Zr₅Sb₃ [P6₃/mcm, no. 193] / r²SCAN / magnetic moment 0.2 μB/atom
FeScGa₂O₆ [R3, no. 146] / r2SCAN+U (remark: the magnetic order is undecided) / magnetic moment 0.0 μB/atom
Cu₃Ge₄Te₂I₇ [P3m1, no. 156] / HSE06+D3 / magnetic moment 0.0 μB/atom
PbSnO₃ (lead metastannate) [R3c, no. 161] / GGA-PBE / magnetic moment 0.0 μB/atom
Li₃Cu₂P₂ [R3̄m, no. 166] / GGA-PBEsol / magnetic moment 0.0 μB/atom
YMgCI [P3̄m1, no. 164] / HSE06+D3 / magnetic moment 0.0 μB/atom
BeHI [Cmc21] / r2SCAN+rVV10 / magnetic moment 0.0 μB/atom
CaMg₄Pd [Cmcm, no. 63] / r²SCAN / magnetic moment 0.0 μB/atom
Ba₂ZnGaH₉ [R3, no. 146] / GGA-PBE / magnetic moment 0.0 μB/atom
MgBe₂Cl₆ [C2/c, no. 15] / r2SCAN+rVV10 / magnetic moment 0.0 μB/atom
TiSnOF4 [P4] / r²SCAN / magnetic moment 0.0 μB/atom
KLuZn2Ge2 [P-3m1] / r²SCAN / magnetic moment 0.0 μB/atom